Simulation summary

According to LDA, a bilayer of α-In2Se3 (fourfold side up) on α-In2Se3 (fourfold side down) sliding from AbBcA BaCcB to AbBcA CbAaC stacking (sites lettered from the bottom, anions in capitals) (remark: the same calculation in r2SCAN+rVV10 missed its lab check; a layer's own planes slip at some shifts, so it may keep its form only by symmetry) has a domain wall width w_shear (FK model) of 3.06 nm. According to r2SCAN+rVV10, a parallel-aligned WS2 bilayer undergoing in-plane interlayer translation from AbA BcB to AbA CaC registry (bottom-up stacking notation, uppercase anions) (remark: this method missed its lab check) has a domain wall width w_shear (FK model) of 4.53 nm. According to r2SCAN+rVV10, an antiparallel bilayer of HfSe2 sliding from AbC AcB to AbC BaC stacking (under a vertical pressure of 8 GPa, sites lettered from the bottom, anions in capitals) (remark: this method missed its lab check) has a domain wall width w_shear (FK model) of 2.18 nm. At the r2SCAN+rVV10 level, an antiparallel SnSe2 homobilayer switching from AbC AcB to AbC BaC stacking by interlayer sliding (under -2% biaxial strain, stacking listed bottom to top, anions in uppercase) (remark: this method missed its lab check) shows a domain wall width w_shear (FK model) of 3.98 nm.